Relaxed structures from a DFT study of a recoiling Si atom in SiO2; α-quartz structure, bonded to 4 O, 180-atom cell at 0 K, 50° from pointing at a bonded neighbour, on a line that passes 1.0 Å from the O atom 4.0 Å ahead

They can include metastable forms, forms that only their symmetry keeps from distorting, and reference structures, such as a clean host or a free molecule. Many lattices were held, and may come from another functional. Learned potentials proposed many of the starting structures, and made any amorphous part.

A supercell after a recoil (120 O and 60 Si atoms), relaxed in r2SCAN:
180
Lattice="2.4538 -12.7503 5.4025 12.269 4.2501 -5.4025 -4.9076 8.5002 10.8049" pbc="T T T"
O 10.822 4.917 -2.962
O 8.899 3.264 -2.322
O 11.407 -1.134 -1.879
Si 9.874 4.408 -1.753
Si 7.231 0.038 -1.746
Si 12.415 0.084 -1.653
O 11.619 1.4 -1.248
O 8.994 5.623 -1.176
O 6.133 1.039 -1.103
O 10.612 -4.793 -0.55
O 5.68 3.586 -0.571
O 8.108 -0.574 -0.528
O 10.757 3.795 -0.538
Si 3.951 -1.875 -0.052
Si 11.188 -6.196 0.011
Si 8.715 -1.959 0.023
Si 11.284 2.384 0.029
Si 8.915 6.736 -0.007
Si 6.135 2.176 0.09
O 12.651 -5.945 0.633
O 7.685 2.374 0.551
O 2.921 2.606 0.622
O 5.331 -1.644 0.749
O 10.152 -1.639 0.682
O 7.754 -5.944 0.803
O 2.856 -2.478 1.015
O 10.186 1.677 0.983
O 7.751 -2.631 1.133
O 7.885 6.232 1.118
O 10.227 -6.791 1.163
O 5.229 1.776 1.348
Si 1.463 -2.184 1.736
Si 8.724 1.876 1.675
Si 13.696 -6.41 1.781
Si 6.326 -2.34 1.827
Si 11.22 -2.117 1.793
Si 6.432 6.438 1.759
Si 8.813 -6.505 1.888
Si 3.72 2.087 1.999
O 0.951 -3.835 2.189
O 3.106 0.53 2.276
O 5.715 -3.734 2.384
O 10.757 -3.554 2.369
O 8.227 0.493 2.354
O 8.302 -7.88 2.547
O 6.017 5.046 2.458
O 8.384 9.234 2.557
O 6.291 -9.5 2.935
O 8.811 2.972 2.851
O 6.473 7.557 2.947
O 8.982 -5.39 3.043
O 11.275 -1.039 3.004
O 6.519 -1.367 3.092
O 1.529 -1.344 3.087
O 3.953 -5.448 3.208
O 3.559 2.964 3.253
Si 2.407 -8.418 3.565
Si 9.871 -4.16 3.58
Si 7.402 -0.119 3.606
Si 2.373 0.006 3.602
Si 9.368 4.266 3.631
Si 7.315 8.73 3.643
Si 7.282 -8.459 3.667
Si 4.883 -4.214 3.694
Si 6.374 4.818 4.022
O 1.52 -7.232 4.239
O 8.866 -3.073 4.218
O 3.947 -3.021 4.246
O 8.03 5.07 4.178
O 6.304 9.858 4.215
O 6.396 -7.237 4.254
O 6.369 0.864 4.324
O 1.313 1.014 4.302
O 6.034 3.363 4.511
O 3.409 -8.997 4.685
O 8.466 -0.562 4.744
O 3.654 7.861 4.683
O 1.277 -4.641 4.776
O 10.879 -4.627 4.751
O 3.383 -0.511 4.772
O 5.843 -4.732 4.882
O 0.703 3.565 4.89
O 5.366 5.779 4.865
O 8.164 8.246 4.952
Si 3.93 -10.365 5.395
Si 1.549 -6.131 5.431
Si 8.891 -1.966 5.4
Si 3.903 -1.894 5.419
Si 6.346 2.076 5.374
Si 6.369 -6.156 5.457
Si 1.285 2.163 5.454
Si 6.24 10.881 5.477
Si 4.233 6.668 5.595
O 0.543 6.788 5.907
O 7.86 -5.879 6.008
O 10.382 -1.802 5.991
O 5.384 -1.704 6.039
O 2.984 -6.039 6.132
O 7.788 2.325 6.068
O 2.732 2.449 6.09
O -1.947 2.738 6.124
O 0.392 -1.617 6.217
O 2.982 5.893 6.292
Si 8.602 7.622 6.335
O 2.878 -10.842 6.531
O 0.403 -6.495 6.501
O 5.272 1.8 6.538
O 2.896 -2.393 6.593
O 7.874 -2.397 6.587
O 5.442 -6.704 6.659
O 0.31 1.616 6.668
O -1.879 6.098 6.662
O 5.322 10.306 6.676
O 7.655 6.44 6.832
O 5.106 7.299 6.817
Si 1.568 6.226 7.032
Si 6.391 -2.197 7.206
Si 3.819 2.028 7.184
Si 3.983 -6.517 7.318
Si 1.454 -2.188 7.293
Si 8.809 1.988 7.262
Si -1.101 2.065 7.332
Si 3.876 10.626 7.351
Si 6.225 6.46 7.612
O 1.012 4.864 7.707
O 5.896 -3.605 7.824
O 0.941 -3.602 7.885
O 3.369 0.64 7.871
O 5.843 4.936 7.929
O 3.435 -7.875 7.978
O 8.371 0.613 7.983
O -1.962 0.874 8.019
O 3.321 9.294 8.041
O 1.649 7.339 8.21
O 1.417 -9.527 8.335
O 3.91 3.169 8.343
O 6.413 -1.095 8.397
O 8.803 3.183 8.367
O 4.051 -5.367 8.459
O 1.529 -1.127 8.505
O -0.869 3.169 8.488
Si 5.044 -4.24 9.047
Si 0.128 4.342 8.957
Si 4.826 4.292 9.033
Si 2.396 -8.468 9.067
Si -0.048 -4.145 9.055
Si 2.474 0.052 9.07
Si 7.301 0.077 9.062
O 1.456 -7.262 9.623
O -0.976 -2.939 9.613
O 6.334 1.265 9.573
O -0.771 5.528 9.587
O 3.914 5.502 9.587
O 1.541 1.188 9.732
O 4.143 -3.114 9.776
O 1.109 3.765 10.11
O -1.491 7.988 10.092
O -1.906 -0.508 10.225
O 3.49 -0.549 10.167
O 0.859 -4.757 10.252
O 8.122 -0.465 10.354
Si 1.473 -6.155 10.804
Si -1.138 -1.829 10.793
Si 1.448 2.365 10.836
Si 3.935 -1.929 10.861
O 0.336 -1.501 11.396
O -4.527 6.819 11.478
O 5.335 -1.616 11.595
O -2.141 2.931 11.713
O 2.802 -2.374 11.923
O 0.291 1.949 11.889
O -1.991 -2.459 12.022
Si 1.335 -2.085 12.542
Si -0.918 -6.422 12.631
Si -1.081 2.136 12.685
O -1.662 0.7 13.119
O 0.833 -3.493 13.154
O -0.971 -5.272 13.762
Si -0.022 -4.118 14.375
O -0.974 -3.016 15.052

A supercell after a recoil (120 O and 60 Si atoms), relaxed in r2SCAN:
180
Lattice="2.4538 -12.7503 5.4025 12.269 4.2501 -5.4025 -4.9076 8.5002 10.8049" pbc="T T T"
O 10.844 4.91 -2.975
O 8.912 3.259 -2.346
O 11.436 -1.131 -1.87
Si 7.252 0.024 -1.775
Si 9.884 4.403 -1.776
Si 12.444 0.088 -1.652
O 11.65 1.403 -1.241
O 8.999 5.619 -1.209
O 6.153 1.027 -1.135
O 8.146 -0.591 -0.571
O 5.693 3.579 -0.573
O 10.768 3.798 -0.558
O 10.633 -4.795 -0.53
Si 3.968 -1.904 -0.082
Si 11.222 -6.193 0.027
Si 8.742 -1.965 0.017
Si 11.309 2.399 0.023
Si 8.903 6.711 -0.022
Si 6.161 2.159 0.059
O 7.716 2.353 0.509
O 12.688 -5.932 0.638
O 2.951 2.612 0.642
O 5.386 -1.716 0.658
O 10.183 -1.645 0.666
O 2.895 -2.482 1.023
O 10.217 1.701 0.991
O 7.897 6.157 1.104
O 10.274 -6.795 1.189
O 7.796 -2.607 1.16
O 5.264 1.728 1.312
Si 1.496 -2.187 1.736
Si 8.743 1.886 1.658
Si 6.35 -2.325 1.813
Si 11.236 -2.124 1.792
Si 6.456 6.389 1.766
Si 8.83 -6.517 1.855
Si 3.772 2.052 1.991
O 0.976 -3.835 2.188
O 3.129 0.504 2.252
O 8.271 0.496 2.335
O 5.769 -3.714 2.411
O 10.775 -3.559 2.376
O 6.041 5.012 2.503
O 8.393 9.251 2.539
O 8.314 -7.871 2.553
O 8.78 2.991 2.831
O 6.308 -9.507 2.93
O 6.519 7.546 2.916
O 8.943 -5.359 2.978
O 6.476 -1.292 3.042
O 11.273 -1.047 3.003
O 1.553 -1.344 3.087
O 3.979 -5.411 3.214
O 3.662 2.895 3.274
Si 2.438 -8.415 3.578
Si 9.85 -4.162 3.561
Si 7.393 -0.072 3.572
Si 2.397 0.013 3.593
Si 9.367 4.265 3.624
Si 7.343 8.722 3.629
Si 7.293 -8.462 3.667
Si 4.928 -4.196 3.714
Si -0.049 4.284 3.67
Si 6.38 4.858 4.082
O 1.539 -7.236 4.249
O 8.855 -3.059 4.196
O 6.399 0.995 4.229
O 8.045 5.07 4.204
O 6.326 9.842 4.215
O 6.391 -7.252 4.26
O 4.011 -2.994 4.273
O 1.348 1.037 4.287
O 3.433 -8.999 4.701
O 8.41 -0.555 4.737
O 5.969 3.491 4.748
O 3.644 7.92 4.712
O 10.823 -4.66 4.751
O 1.307 -4.642 4.774
O 3.4 -0.492 4.772
O 5.4 5.909 4.847
O 5.876 -4.737 4.903
O 0.725 3.576 4.892
O 8.21 8.248 4.933
Si 3.965 -10.364 5.406
Si 1.568 -6.13 5.436
Si 8.871 -1.955 5.381
Si 3.921 -1.864 5.438
Si 6.335 2.094 5.398
Si 6.384 -6.174 5.467
Si 1.301 2.172 5.455
Si 6.273 10.869 5.476
Si 4.231 6.715 5.608
O 0.541 6.786 5.898
O 7.881 -5.939 6.013
O 10.363 -1.78 5.974
O 3.004 -6.036 6.137
O 5.371 -1.618 6.106
O 7.785 2.292 6.089
O 2.726 2.488 6.129
O -1.958 2.733 6.106
O 0.412 -1.583 6.213
O 2.982 5.894 6.252
Si 8.616 7.62 6.327
O 2.911 -10.85 6.537
O 0.426 -6.493 6.511
O 5.257 1.69 6.524
O 2.899 -2.392 6.583
O 7.862 -2.395 6.572
O 0.303 1.603 6.638
O -1.892 6.126 6.643
O 5.458 -6.704 6.677
O 5.344 10.297 6.667
O 7.636 6.461 6.81
O 5.066 7.303 6.877
Si 1.573 6.215 7.01
Si 1.459 -10.665 7.185
Si 6.398 -2.177 7.226
Si 3.824 2.005 7.186
Si 3.997 -6.51 7.329
Si 1.459 -2.197 7.282
Si 8.831 1.983 7.267
Si -1.105 2.054 7.308
Si 3.891 10.623 7.324
Si 6.223 6.47 7.623
O 1.019 4.856 7.692
O 0.924 -3.619 7.835
O 5.893 -3.592 7.819
O 3.321 0.631 7.865
O 5.866 4.939 7.942
O 3.447 -7.867 7.989
O 8.412 0.612 8.007
O -1.964 0.868 8.007
O 3.325 9.294 8.008
O 1.666 7.325 8.189
O 1.445 -9.542 8.344
O 3.967 3.14 8.345
O 6.455 -1.1 8.437
O 8.84 3.191 8.357
O 4.063 -5.361 8.47
O 1.538 -1.178 8.529
O -0.86 3.153 8.465
Si 0.133 4.325 8.937
Si 5.041 -4.215 9.048
Si -0.043 -4.147 9.031
Si 4.854 4.278 9.042
Si 2.448 0.037 9.073
Si 7.341 0.079 9.086
O 1.449 -7.272 9.624
O -0.965 -2.941 9.597
O 6.372 1.268 9.59
O -0.794 5.493 9.557
O 3.922 5.473 9.6
O 4.122 -3.082 9.744
O 1.472 1.152 9.714
O 1.12 3.749 10.089
O -1.477 7.963 10.074
O 0.879 -4.747 10.223
O -1.903 -0.521 10.209
O 3.485 -0.521 10.176
O 8.168 -0.465 10.372
Si 1.473 -6.147 10.79
Si 3.94 -1.911 10.848
Si -1.126 -1.836 10.781
Si 1.455 2.342 10.808
O 0.345 -1.506 11.391
O 2.908 2.466 11.494
O -4.493 6.803 11.473
O 5.355 -1.617 11.562
O -2.13 2.916 11.729
O 2.818 -2.366 11.917
O 0.33 1.979 11.916
O -1.979 -2.467 12.009
Si 1.349 -2.089 12.535
Si -0.931 -6.397 12.612
Si -1.05 2.155 12.705
O 0.855 -3.502 13.143
O -1.616 0.718 13.151
O -0.98 -5.25 13.747
Si -0.005 -4.12 14.365
O -0.932 -3.006 15.055

A supercell after a recoil (120 O and 60 Si atoms), relaxed in r2SCAN:
180
Lattice="2.4538 -12.7503 5.4025 12.269 4.2501 -5.4025 -4.9076 8.5002 10.8049" pbc="T T T"
O 10.817 4.917 -3.027
O 10.974 -1.107 -2.45
O 8.799 3.351 -2.469
Si 11.971 -0.092 -1.899
Si 9.84 4.407 -1.843
Si 7.246 0.108 -1.709
O 11.479 1.4 -1.496
O 8.989 5.65 -1.254
O 6.155 1.029 -0.925
O 10.69 -4.772 -0.595
O 8.275 -0.466 -0.607
O 10.696 3.74 -0.642
O 5.759 3.593 -0.506
Si 11.286 2.309 -0.169
Si 3.925 -1.948 -0.096
Si 9.092 6.731 -0.06
Si 11.251 -6.158 -0.002
Si 8.797 -1.867 -0.003
Si 6.169 2.205 0.22
O 12.731 -5.925 0.595
O 5.318 -1.704 0.668
O 10.24 -1.616 0.662
O 7.713 2.398 0.686
O 2.964 2.555 0.669
O 7.767 -5.954 0.798
O 10.241 1.586 0.848
O 2.843 -2.576 0.958
O 10.273 -6.686 1.178
O 7.803 -2.309 1.208
O 8.219 6.124 1.176
O 5.237 1.914 1.515
Si 1.417 -2.379 1.659
Si 8.901 1.952 1.678
Si 11.242 -2.102 1.821
Si 8.849 -6.442 1.902
Si 6.354 -2.044 1.864
Si 3.659 1.928 2.029
O 0.89 -3.985 2.06
O 3.193 0.339 2.152
O 10.77 -3.501 2.479
O 8.163 9.235 2.486
O 8.4 -7.841 2.582
O 5.919 -3.428 2.59
O 8.437 0.712 2.597
O 9.229 3.208 2.645
O 6.391 4.879 2.609
Si 7.761 5.764 2.636
Si 5.341 6.127 2.68
O 6.351 -0.821 2.944
O 6.354 -9.431 3.013
O 1.501 -1.48 2.979
O 11.289 -0.981 2.993
O 8.963 -5.313 3.067
O 4.323 -5.477 3.168
O 6.75 7.126 3.192
Si 10.117 4.365 3.327
O 3.212 2.632 3.385
Si 2.374 -0.168 3.459
Si 2.504 -8.386 3.629
Si 7.401 -8.417 3.723
Si 5.061 -4.162 3.738
Si 9.859 -4.107 3.666
Si 7.309 0.274 3.679
O 8.937 5.494 3.679
O 4.132 6.029 3.704
Si 7.367 8.628 3.73
O 1.427 0.957 4.108
O 6.499 1.586 4.236
O 1.614 -7.215 4.282
O 3.932 -3.17 4.313
O 8.878 -2.957 4.256
O 6.194 9.568 4.284
O 6.605 -7.168 4.371
O 1.105 3.746 4.458
O 0.827 -4.736 4.611
O 3.407 -0.627 4.623
O 3.522 -8.974 4.73
O 6.033 -4.658 4.947
O 10.823 -4.65 4.866
O 8.086 -0.475 4.903
Si 1.904 2.367 4.861
O 3.341 8.19 4.858
O 8.357 8.191 4.914
Si 3.886 6.707 5.207
Si 3.958 -10.362 5.43
Si 1.393 -6.04 5.371
Si 3.886 -1.954 5.383
Si 8.73 -1.859 5.438
O 6.251 4.195 5.392
Si 6.199 10.759 5.429
Si 6.52 2.575 5.548
Si 6.289 -6.133 5.553
O 5.36 6.636 5.841
O 3.179 2.593 5.866
O -1.679 2.676 5.877
O 0.422 -1.718 5.995
O 5.371 -1.687 5.963
O 8.055 2.517 6.047
O 7.706 10.926 6
O 2.778 -5.581 6.07
O 10.183 -1.573 6.092
O 0.37 6.907 6.121
O 2.842 6.021 6.216
O 0.833 1.994 6.263
Si 8.621 7.478 6.338
O 5.081 -6.681 6.444
O 0.417 -6.572 6.545
Si 6.295 5.461 6.474
O 7.794 6.122 6.533
O 2.93 -10.789 6.599
O 7.512 -6.019 6.635
O 7.793 -2.482 6.609
O 2.906 -2.366 6.598
O 5.245 10.312 6.636
O 5.544 1.942 6.678
Si -0.575 2.122 6.967
Si 1.508 6.323 7.108
Si 1.446 -10.641 7.194
Si 3.706 -6.298 7.18
Si 6.317 -2.158 7.182
Si 1.424 -2.128 7.194
Si 11.19 -2.127 7.224
Si 3.989 2.109 7.153
Si 3.785 10.681 7.234
Si 8.959 2.075 7.294
O 3.044 -7.677 7.65
O -1.121 0.717 7.652
O 3.465 0.693 7.753
O 1.108 4.913 7.759
O 0.933 -3.496 7.901
O 5.734 -3.501 7.866
O 8.429 0.674 7.907
O 5.862 4.798 7.856
O 3.145 9.408 7.956
O 1.477 -0.958 8.311
O 6.393 -0.99 8.291
O -0.685 3.141 8.251
O 1.638 7.378 8.322
O 1.395 -9.55 8.388
O 3.9 3.184 8.379
O 3.949 -5.318 8.457
O 8.904 3.194 8.465
Si 2.396 -8.402 8.944
Si 2.476 0.162 8.916
Si 0.156 4.334 8.924
Si -0.031 -4.1 9.049
Si 7.359 0.1 8.981
Si 4.859 4.325 9.02
Si 4.801 -4.079 9.053
O 1.588 1.352 9.545
O -0.838 5.483 9.5
O 6.421 1.246 9.612
O 1.504 -7.298 9.727
O 3.811 -2.968 9.663
O -0.946 -2.915 9.668
O 3.93 5.486 9.657
O -1.506 -0.392 10.123
O 3.349 -0.448 10.14
O -1.496 7.951 10.099
O 0.863 -4.753 10.23
O 8.216 -0.609 10.161
O 1.041 3.823 10.186
Si -0.952 -1.766 10.813
Si 3.846 -1.82 10.813
Si 1.48 2.387 10.779
Si 1.393 -6.15 10.851
O 5.348 -1.6 11.366
O 0.534 -1.504 11.394
O 0.331 1.84 11.781
O -2.086 2.93 11.855
O 0.361 -6.686 11.985
O -1.819 -2.287 12.082
O 2.921 -2.278 12.06
Si 1.428 -2.043 12.637
Si -0.954 2.114 12.693
O 0.865 -3.441 13.228
O -1.544 0.7 13.185
O -0.975 -5.28 13.8
Si -0.017 -4.122 14.406
O -0.969 -3.027 15.102

A supercell after a recoil (120 O and 60 Si atoms), relaxed in r2SCAN:
180
Lattice="2.4538 -12.7503 5.4025 12.269 4.2501 -5.4025 -4.9076 8.5002 10.8049" pbc="T T T"
O 10.693 5.029 -2.815
O 10.898 -0.954 -2.444
O 9.012 3.121 -2.17
Si 11.956 -0.011 -1.894
Si 7.319 0.018 -1.813
Si 9.803 4.395 -1.646
O 11.504 1.515 -1.431
O 6.25 1.018 -1.093
O 8.796 5.387 -0.863
O 5.831 3.584 -0.688
O 8.302 -0.472 -0.633
O 3.387 -0.447 -0.595
O 10.583 -4.773 -0.547
O 10.958 3.919 -0.389
Si 3.937 -1.869 -0.067
Si 8.805 -1.888 -0.054
Si 9.256 6.738 -0.063
Si 11.163 -6.167 0.001
Si 6.278 2.218 0.027
Si 11.397 2.269 -0.026
O 12.629 -5.956 0.647
O 5.368 -1.685 0.635
O 10.275 -1.641 0.552
O 7.793 2.439 0.563
O 0.42 -1.666 0.694
O 2.889 2.476 0.708
O 7.697 -5.804 0.754
O 2.893 -2.56 0.986
O 10.26 1.733 0.965
O 10.17 -6.734 1.146
O 12.704 -2.404 1.079
O 7.842 -2.311 1.193
O 5.338 1.837 1.288
O 8.889 6.833 1.521
Si 1.468 -2.355 1.692
Si 11.247 -2.172 1.712
Si 8.817 1.96 1.692
Si 8.744 -6.412 1.841
Si 13.68 -6.4 1.78
Si 6.38 -2.082 1.838
Si 3.838 1.843 1.869
O 0.885 -3.932 2.098
O 3.429 0.279 2.186
O 10.736 -3.576 2.319
O 8.355 0.62 2.435
O 8.205 -7.797 2.458
O 5.923 -3.479 2.507
O 6.512 4.761 2.614
O 8.135 9.261 2.555
Si 5.624 6.017 2.675
O 11.298 -1.062 2.889
O 9.034 3.081 2.85
O 6.314 -9.511 2.97
O 1.612 -1.472 3.033
O 6.349 -0.917 2.978
O 8.966 -5.36 3.059
O 4.304 -5.444 3.172
O 3.607 2.673 3.251
O 6.333 7.409 3.298
Si 2.552 -0.208 3.467
Si 9.931 4.197 3.505
Si 2.529 -8.347 3.644
Si 9.933 -4.179 3.579
Si 7.348 0.185 3.637
O 4.19 5.915 3.605
Si 7.32 -8.434 3.659
Si 5.163 -4.2 3.737
Si 7.192 8.65 3.733
O 1.693 1.081 3.94
O 9.333 5.662 3.928
O 1.678 -7.109 4.225
O 6.56 1.489 4.224
O 9.04 -3.051 4.299
O 1.302 3.639 4.322
O 6.26 9.86 4.284
O 6.484 -7.285 4.397
O 4.109 -3.177 4.405
Si 2.429 2.488 4.387
O 11.074 -4.746 4.61
O 0.749 -4.686 4.667
O 3.494 -0.658 4.692
O 3.426 -8.967 4.842
O 6.233 -4.724 4.826
O 8.251 -0.547 4.77
O 3.405 8.087 4.868
O 8.238 8.242 4.945
Si 3.908 6.544 5.069
Si 3.899 -10.405 5.412
Si 1.398 -5.994 5.363
Si 8.865 -1.895 5.418
O -1.373 2.256 5.417
Si 4.015 -1.969 5.47
Si 6.572 2.489 5.532
O 6.295 4.09 5.463
Si 6.28 10.916 5.499
Si 6.397 -6.168 5.578
O 3.134 2.533 5.83
O 5.29 6.495 5.895
O 2.718 -5.478 6.126
O 0.51 -1.809 6.137
O 5.47 -1.625 6.072
O 10.305 -1.573 6.083
Si -0.602 0.979 6.09
O 8.103 2.395 6.053
O 2.779 5.856 6.061
O 0.379 6.948 6.147
Si 8.555 7.492 6.326
O 5.062 -6.499 6.405
O 0.868 0.969 6.447
O 2.834 -10.977 6.501
Si 6.301 5.392 6.471
O 7.628 -6.151 6.578
O 7.902 -2.437 6.594
O 5.536 1.836 6.604
O 7.767 6.126 6.572
O 3.01 -2.406 6.662
O -2.05 5.976 6.678
O 5.367 10.373 6.709
Si 1.522 6.211 7.027
Si 4.002 2.058 7.106
Si 3.736 -6.135 7.202
Si 6.456 -2.154 7.243
Si 1.556 -2.206 7.322
Si 11.219 -2.161 7.29
Si 9.01 2.066 7.332
Si 3.908 10.645 7.327
O -1.562 0.768 7.545
O 0.89 4.821 7.62
O 3.122 -7.521 7.735
O 3.494 0.67 7.772
O 3.231 9.303 7.85
O 5.89 -3.521 7.876
O 5.94 4.818 7.929
O 1.011 -3.575 7.983
O 8.505 0.697 8.023
Si -2.326 2.265 8.087
O 1.533 -9.484 8.274
O 3.921 3.195 8.272
O 1.777 7.213 8.28
O 6.546 -1.032 8.403
O 8.928 3.248 8.442
O -1.182 3.312 8.398
O 3.933 -5.136 8.464
O 1.599 -1.068 8.463
Si 2.538 -8.406 8.935
Si -0.034 4.392 8.873
Si -0.016 -4.248 9.035
Si 2.535 0.158 8.97
Si 4.849 4.32 8.992
Si 4.948 -4.039 9.088
Si 7.408 0.145 9.079
O -0.857 5.648 9.46
O 1.598 1.334 9.559
O 6.383 1.29 9.575
O 3.881 5.467 9.602
O -0.967 -3.119 9.704
O 4.096 -2.818 9.716
O 1.638 -7.514 9.927
O -1.384 -0.583 10.064
O 0.883 3.793 10.06
O 0.839 -4.974 10.181
O 3.45 -0.351 10.223
O 8.21 -0.401 10.385
Si 1.419 2.421 10.736
Si -0.885 -1.951 10.818
Si 1.427 -6.268 10.927
Si 3.999 -1.714 10.894
O 0.623 -1.711 11.322
O 5.445 -1.419 11.581
O 0.283 1.884 11.752
O -2.145 2.939 11.881
O -1.763 -2.319 12.124
O 3.027 -2.271 12.071
Si 1.514 -2.134 12.613
Si -0.981 2.146 12.704
O 0.989 -3.542 13.222
O -1.47 0.694 13.217
O -0.923 -5.274 13.832
Si 0.029 -4.108 14.402
O -0.929 -2.945 14.982

A supercell after a recoil (120 O and 60 Si atoms), relaxed in r2SCAN:
180
Lattice="2.4538 -12.7503 5.4025 12.269 4.2501 -5.4025 -4.9076 8.5002 10.8049" pbc="T T T"
O 10.838 4.909 -3.073
O 10.91 -1.05 -2.444
O 8.877 3.289 -2.427
Si 11.925 -0.065 -1.874
Si 9.891 4.404 -1.872
Si 7.283 0.074 -1.748
O 11.443 1.428 -1.43
O 9.01 5.633 -1.314
O 6.146 0.964 -0.98
O 8.307 -0.434 -0.601
O 5.671 3.523 -0.592
O 10.774 3.825 -0.639
O 10.585 -4.723 -0.505
Si 3.909 -1.979 -0.117
Si 11.344 2.397 -0.142
Si 9.066 6.638 -0.055
Si 11.205 -6.108 0.04
Si 8.798 -1.871 -0.044
Si 6.108 2.156 0.132
O 5.304 -1.716 0.643
O 10.246 -1.685 0.631
O 7.664 2.429 0.574
O 12.654 -5.822 0.688
O 2.944 2.528 0.68
O 7.72 -5.952 0.827
O 2.835 -2.605 0.945
O 10.273 1.813 0.964
O 12.672 -2.459 1.09
O 8.18 5.908 1.113
O 10.225 -6.739 1.164
O 7.803 -2.311 1.16
O 5.238 1.874 1.469
Si 8.831 2.08 1.598
Si 1.43 -2.383 1.685
Si 11.236 -2.23 1.777
Si 6.367 -2.017 1.825
Si 8.808 -6.5 1.895
Si 3.664 1.881 2.013
O 0.854 -3.97 2.08
O 3.219 0.291 2.148
O 10.753 -3.621 2.449
O 8.964 3.589 2.439
O 8.34 -7.918 2.519
Si 8.025 5.084 2.456
O 8.184 9.214 2.477
O 5.959 -3.366 2.613
O 8.457 0.95 2.651
Si 5.454 6.193 2.682
O 6.419 -0.737 2.837
O 6.479 4.892 2.782
O 6.304 -9.536 2.898
O 11.315 -1.098 2.931
O 1.571 -1.545 3.043
O 4.337 -5.41 3.098
O 8.945 -5.413 3.093
O 6.352 7.454 3.162
O 3.261 2.577 3.389
Si 2.435 -0.216 3.481
Si 7.312 -8.5 3.629
Si 2.55 -8.334 3.605
O 9.06 5.572 3.637
O 4.162 5.971 3.638
Si 5.152 -4.176 3.745
Si 9.851 -4.203 3.664
Si 7.344 0.308 3.665
Si 7.245 8.685 3.682
O 1.492 0.922 4.112
O 1.688 -7.138 4.247
O 8.881 -3.037 4.232
O 6.278 9.866 4.212
O 6.466 -7.293 4.273
O 6.487 1.548 4.293
O 4.061 -3.219 4.438
O 1.223 3.748 4.432
O 3.491 -0.663 4.627
O 3.551 -8.943 4.712
O 0.734 -4.731 4.675
O 6.19 -4.765 4.848
O 8.196 -0.517 4.773
Si 1.998 2.351 4.816
O 3.404 8.161 4.838
O 10.807 -4.74 4.875
O 8.18 8.192 4.917
Si 3.915 6.645 5.126
Si 3.967 -10.361 5.369
Si 1.368 -6.035 5.383
Si 3.967 -1.959 5.445
Si 8.799 -1.894 5.377
Si 6.313 -6.25 5.493
O 6.27 4.133 5.462
Si 6.249 10.895 5.466
Si 6.538 2.526 5.614
O 5.353 6.568 5.842
O 3.246 2.529 5.866
O -1.721 2.595 5.926
O 0.488 -1.682 6.008
O 10.282 -1.656 5.98
O 5.433 -1.617 6.037
O 8.093 2.45 6.055
O 2.843 5.974 6.132
O 0.403 6.948 6.102
O 2.689 -5.514 6.152
O 0.866 2.014 6.213
Si 8.54 7.497 6.315
O 5.018 -6.618 6.353
O 2.88 -10.826 6.464
O 7.556 -6.335 6.528
Si 6.294 5.431 6.501
O 2.951 -2.362 6.636
O 7.864 -2.402 6.597
O 7.781 6.111 6.582
O 5.295 10.305 6.623
O 5.585 1.891 6.759
Si -0.523 2.114 6.938
Si 1.543 6.304 7.051
Si 1.453 -10.634 7.168
Si 3.702 -6.241 7.181
Si 11.207 -2.168 7.211
Si 1.462 -2.14 7.219
Si 6.409 -2.109 7.229
Si 4.017 2.072 7.184
Si 3.842 10.66 7.235
Si 8.998 2.082 7.327
O -0.98 0.655 7.643
O 3.068 -7.622 7.686
O 1.079 4.903 7.681
O 3.487 0.662 7.794
O 0.896 -3.503 7.88
O 5.843 -3.484 7.861
O 5.883 4.806 7.914
O 3.173 9.387 7.926
O 8.481 0.712 8.003
O -0.64 3.094 8.248
O 1.72 7.316 8.3
O 1.518 -9.597 8.403
O 3.994 -5.258 8.439
O 1.511 -0.999 8.366
O 6.487 -0.977 8.38
O 3.901 3.174 8.382
O 8.937 3.249 8.448
Si -2.03 0.215 8.75
Si 0.176 4.33 8.884
Si 2.476 -8.417 8.962
Si -0.035 -4.206 8.999
Si 4.894 -4.057 9.04
Si 2.495 0.143 8.958
Si 4.831 4.333 9.031
Si 7.387 0.172 9.071
O 1.593 1.346 9.538
O -0.834 5.449 9.486
O 3.929 -2.908 9.628
O 6.424 1.349 9.609
O 3.877 5.512 9.591
O -1.024 -3.103 9.664
O 1.549 -7.393 9.806
O -1.524 -0.595 10.01
O 1.109 3.852 10.124
O -1.524 7.912 10.065
O 0.893 -4.84 10.154
O 3.349 -0.428 10.214
O 8.194 -0.421 10.348
Si 1.472 2.409 10.748
Si -0.945 -1.933 10.772
Si 3.903 -1.813 10.822
Si 1.429 -6.188 10.866
O 0.571 -1.68 11.258
O 5.383 -1.559 11.409
O -4.529 6.793 11.485
O 0.252 1.898 11.675
O -2.155 2.967 11.823
O 0.422 -6.675 12.039
O 2.963 -2.362 12.024
O -1.784 -2.309 12.099
Si 1.449 -2.167 12.544
Si -0.991 2.181 12.644
O 0.895 -3.563 13.142
O -1.518 0.743 13.147
O -1.03 -5.276 13.761
Si -0.018 -4.16 14.348
O -0.903 -2.984 15.004
